First-principles data

the (101) Ga2InN3 surface (Cm, No. 8) was studied in r2SCAN+rVV10, where its surface energy equals 1.80 J/m².
Within r2SCAN+rVV10, the (13-3) In5P3S3 surface (Cm, No. 8) is found to have a surface energy of 0.80 J/m².
the (0001) ordered Ba0.5Sr0.5Pb3 surface (R-3m, No. 166) was studied in r²SCAN, where its surface energy equals 0.36 J/m².
Within r²SCAN, the (110) B2 CoTi surface (Pm-3m, No. 221) (spin polarization neglected) is found to have a surface energy of 1.83 J/m².
the (10-11) In2SrP2 surface (P6_3/mmc, No. 194) was studied in r2SCAN+rVV10 (remark: may be polar), where its surface energy equals 0.95 J/m².
Within r²SCAN, the (11-20) surface of wurtzite ZnO (P63mc) is found to have a surface energy of 1.17 J/m².
the (201) Fe4ZrSi2 surface (Pnnm, No. 58) was studied in r²SCAN, where its surface energy equals 2.27 J/m².
Within r²SCAN, the (310) TaBaO3 surface (Pm-3m, No. 221) is found to have a surface energy of 1.25 J/m².
Within r²SCAN, the (118) surface of MnNi2 (I41/amd) is found to have a surface energy of 2.22 J/m².
the (001) AlFeTc surface (I4mm, No. 107) was studied in r²SCAN, where its surface energy equals 2.08 J/m².
the (001) Sn2Cd2Sb3N surface (C2, No. 5) was studied in r²SCAN, where its surface energy equals 0.41 J/m².
Within r²SCAN, the (10-12) TlAgCa surface (P-6m2, No. 187) is found to have a surface energy of 0.71 J/m².
Within r²SCAN, the (115) AlLa3Ge surface (Fmmm, No. 69) is found to have a surface energy of 0.91 J/m².
the (010) Ga3Co6Fe surface (P2_1/m, No. 11) was studied in r²SCAN, where its surface energy equals 1.92 J/m².
Within r²SCAN, the (011) NiHf3C surface (Cmcm, No. 63) (spin polarization neglected) is found to have a surface energy of 2.11 J/m².
the (110) AlCu4 surface (P2_13, No. 198) was studied in r²SCAN, where its surface energy equals 1.69 J/m².